DFT results

Formula & Space group & Functional & Result \\
\hline
cesium sodium samarium iodide Cs$_{2}$NaSmI$_{6}$ & Fm$\bar{3}$m & r2SCAN+rVV10 & highest-frequency I NQR line 56.6 MHz \\
cesium lead zinc bromide Cs$_{2}$PbZnBr$_{6}$ & Fm$\bar{3}$m & r2SCAN+rVV10 & highest-frequency Br NQR line 93.5 MHz \\
yttrium scandium arsenide YScAs$_{2}$ & R$\bar{3}$m & DFT-r2SCAN & highest-frequency As NQR line 0.503 MHz \\
CaCu$_{3}$MnRu$_{3}$O$_{12}$ & R$\bar{3}$ & r2SCAN+U & highest-frequency Ru NQR line 8.86 MHz \\
Sr2AlVO6 & Fm-3m & DFT-r2SCAN & highest-frequency O NQR line 0.816 MHz \\
francium sodium lanthanum chloride Fr$_{2}$NaLaCl$_{6}$ & Fm$\bar{3}$m & r2SCAN+rVV10 & highest-frequency Cl NQR line 1.52 MHz \\
lithium lanthanum magnesium germanide LiLaMg$_{2}$Ge$_{2}$ & P$\bar{3}$m1 & DFT-r2SCAN & highest-frequency Ge NQR line 1.56 MHz \\
Ra2CdWO6 & No. 225 & DFT-r2SCAN & highest-frequency O NQR line 0.579 MHz \\
rubidium indium neptunium oxide Rb$_{2}$InNpO$_{6}$ & Fm$\bar{3}$m & DFT-r2SCAN & highest-frequency O NQR line 1.29 MHz \\
potassium palladium mercury hydride K$_{2}$PdHgH$_{6}$ & Fm$\bar{3}$m & DFT-r2SCAN & highest-frequency H NQR line 0.051 MHz \\